DFT results

compound, space group, system, method, surface energy [J/m²]
orthorhombic SnSi2CGe2, "Imm2, orthorhombic", "(010)-oriented surface, 3.8 Å thin film", PBEsol, 0.8
orthorhombic Ni3Fe2Mn, "Pmmm, orthorhombic", "(110)-oriented surface, 8.1 Å thin film", PBEsol, 2.4